When a neutral C interstitial in Y3Au2Ag3 (space group P31m) (24-atom cell, from the pure elements) is calculated with r²SCAN+SOC (remark: doubtful: it includes the strain energy of another functional's geometry), the formation energy is 1.74 eV.
When neutral V_In (site 3 of 4) in In2 Se1 Te1 (space group P3m1) (32-atom cell, from the pure elements) is calculated with rev-vdW-DF2, the formation energy is 1.83 eV.
When neutral Ga_i in Bi1 Ga2 Sn2 (space group I4/mmm) (25-atom cell, from the pure elements) is calculated with r2SCAN, the formation energy is 0.02 eV.
When a neutral Cd-on-Hg antisite (site 1 of 3) in Cd3Hg3S5Te (space group P3m1) (36-atom cell, from the pure elements) is calculated with SevenNet-0 (machine-learned potential), the formation energy is -0.98 eV.
We ran MACE-MPA-0 (machine-learned potential) on a neutral Ca-on-Pd antisite in CaPd2O4 (space group I41/a) (28-atom cell, from the pure elements) and found that its formation energy is -3.55 eV.
When neutral Na_i in Cs2 F6 Na1 Tl1 (space group Fm-3m) (40-atom cell, from the pure elements) is calculated with r2SCAN, the formation energy is -0.04 eV.
When neutral V_O (next to 1 Hf, 1 Si and 1 Ti) in Hf1 O8 Si2 Ti1 (space group Immm) (48-atom cell, from the pure elements) is calculated with MACE-MPA-0 (machine-learned potential), the formation energy is 4.74 eV.
When neutral V_Al (site 2 of 3) in Al3 Ga1 P1 Sb3 (space group R3m) (32-atom cell, from the pure elements) is calculated with r2SCAN, the formation energy is 2.81 eV.
We ran r²SCAN+rVV10 on neutral V_Fe (site 1 of 2) in Cr1 Fe3 Ta4 (space group P4/mmm) (32-atom cell, from the pure elements) and found that its formation energy is 2.06 eV.
We ran PBEsol on neutral V_Co (next to 12 Co) in Co7 Ga1 (space group Fm-3m) (32-atom cell, Ga-rich) and found that its formation energy is 2.17 eV.
When neutral V_Y in Co3 Ge1 Y2 (space group P6_3/mmc) (36-atom cell, from the pure elements) is calculated with r²SCAN+rVV10 (remark: doubtful: the cells may be in different spin or electronic states, so their differences needn't come from the stated change), the formation energy is -1.35 eV.
We ran r2SCAN on neutral V_Ba in Ba2 La1 O6 Zr1 (space group C2/m) (30-atom cell, from the pure elements) (remark: doubtful: a reported test of magnetic order or of stability may not show what is said of it) and found that its formation energy is 7.49 eV.
When a neutral Co interstitial in UCoGa5 (space group P4/mmm) (28-atom cell, from the pure elements) is calculated with r2SCAN (remark: doubtful), the formation energy is -0.47 eV.
When a neutral Mg-on-Si antisite (3-fold site) in MgLaSi2 (space group I41/amd) (32-atom cell, from the pure elements) is calculated with PET-MAD-S 1.6 (machine-learned potential), the formation energy is 0.64 eV.
When neutral Cu_Rh (next to 6 Al and 2 Cu) in Al5 Cu1 Rh6 (space group C2/m) (36-atom cell, from the pure elements) is calculated with HSE06 (remark: doubtful: it includes the strain energy of another functional's geometry), the formation energy is 1.59 eV.
We ran SevenNet-l3i5 (machine-learned potential) on neutral V_Cu (site 4 of 4) in Cu9 Ga2 Zn1 (space group P4/mmm) (48-atom cell, from the pure elements) and found that its formation energy is 0.67 eV.
When a neutral In vacancy (site 7 of 7) in In7GaAs5Sb3 (space group Pm) (32-atom cell, from the pure elements) is calculated with HSE06 (remark: doubtful: it includes the strain energy of another functional's geometry), the formation energy is 2.99 eV.
We ran HSE06 on neutral S_Te (site 3 of 3) in Cd5 S3 Te3 Zn1 (space group Cm) (36-atom cell, from the pure elements) (remark: doubtful: it includes the strain energy of another functional's geometry) and found that its formation energy is -0.29 eV.
We ran HSE06 on neutral V_Sn (next to 3 S and 3 Se) in a sheet of Pt1 S4 Se2 Sn2 (27-atom cell, from the pure elements) and found that its formation energy is 3.44 eV.
When neutral Se_Cd (site 5 of 6) in Cd8 Se7 Te1 (space group Pm) (32-atom cell, from the pure elements) is calculated with AM05 (remark: doubtful: it includes the strain energy of another functional's geometry), the formation energy is 2.54 eV.
We ran PBEsol on neutral V_Zr (14-fold site) in Bi2 Fe1 Zr6 (space group P31m) (27-atom cell, from the pure elements) and found that its formation energy is 2.95 eV.
When neutral V_Pt (9-fold site) in P1 Pt3 Y1 (space group Pm) (30-atom cell, from the pure elements) is calculated with GAM (remark: doubtful: it includes the strain energy of another functional's geometry), the formation energy is 1.60 eV.
When neutral V_Si (site 2 of 9) in Co4 Ni1 Si9 W1 (space group R3m) (45-atom cell, from the pure elements) is calculated with HSE06 (remark: doubtful: it includes the strain energy of another functional's geometry), the formation energy is 2.66 eV.
We ran r2SCAN on neutral Ga_In (site 2 of 2) in Al2 Ga3 In3 P8 (space group P-4) (32-atom cell, from the pure elements) and found that its formation energy is -0.24 eV.